First-principles data

Task: estimate the r2SCAN result for Ba2Mg6Zn3 (space group P-62m).
Answer: imaginary part of the dielectric constant due to interband transitions at 3 eV 6.4 and imaginary part of the dielectric constant due to interband transitions at 5 eV 2.0

Task: estimate the r2SCAN+U result for triclinic KMg₂FeAlSi₃O₁₂ (space group P1).
Answer: average electron effective mass 26.00 m_0

Task: estimate the r2SCAN result for monoclinic Sr₃Pd₂Zn₄ (space group C2/m).
Answer: volume 24.1 Å³/atom

Task: estimate the r2SCAN result for monoclinic NaSr₂PuO₆ (space group P2₁/c).
Answer: calculated band gap 2.19 eV

Task: estimate the r2SCAN result for tetragonal LaRh₂PdB (space group P4/mmm).
Answer: ρλ along the worst axis 59.8 ×10⁻¹⁶ Ω m²

Task: estimate the r2SCAN result for RaRu2Xe5F22 (space group Fmmm).
Answer: average QTAIM atomic volume of Ra 26.0 Å^3, average QTAIM atomic volume of Ru 9.3 Å^3, average QTAIM atomic volume of Xe 34.3 Å^3 and average QTAIM atomic volume of F 16.0 Å^3

Q: What does r2SCAN give for tetragonal NdNi₂As₂ (space group I4/mmm)?
A: The ρλ along the worst axis is 17.2 ×10⁻¹⁶ Ω m².

Q: What does HSE06 give for trigonal La₃SbSe₂ (space group P3̄m1)?
A: The calculated fundamental gap including spin–orbit effects is 0.00 eV.

Task: estimate the r2SCAN result for monoclinic LaYRu₂Si₄ (space group Pm).
Answer: stiffness coefficient c44 70.5 GPa, stiffness coefficient c55 60.1 GPa, stiffness coefficient c66 77.6 GPa, stiffness coefficient c15 -12.7 GPa, stiffness coefficient c25 21.2 GPa and stiffness coefficient c35 -19.2 GPa

Q: What does r2SCAN+rVV10 give for C11H16N2O6Zn (space group P1)?
A: The calculated band gap is 4.08 eV.

Task: estimate the r2SCAN+U result for monoclinic CaCuGe₂O₆ (space group C2/c).
Answer: hull distance 34 meV per atom and ρ_calc 4.79 g/cm3

Q: What does r2SCAN give for ZrPdPt2 (space group P4/mmm)?
A: The reflectance at 450 nm is 63 %, the reflectance at 550 nm is 61 %, the reflectance at 633 nm is 62 % and the reflectance at 650 nm is 62 %.

Q: What does r2SCAN give for Zr4BN2 (space group Cmcm)?
A: The real permittivity ε′ at 633 nm is 0.11 and the imaginary part of the relative permittivity at 633 nm is 15.

Task: estimate the r2SCAN result for tetragonal Ta₂FePt (space group P4/mmm).
Answer: distance between the nearest tantalum and iron atoms 2.63 Å and distance between nearest platinum atoms 2.87 Å

Q: What does HSE06 give for monoclinic PaS₄I (space group P2₁/m)?
A: The calculated direct gap Eg^dir is 1.92 eV, the calculated fundamental gap including spin–orbit effects is 1.67 eV and the calculated direct gap Eg,dir with spin-orbit coupling included is 1.74 eV.

Q: What does r2SCAN+rVV10 give for monoclinic N₂TeS₂ (space group C2/m)?
A: The heat of formation is 0.05 eV/atom.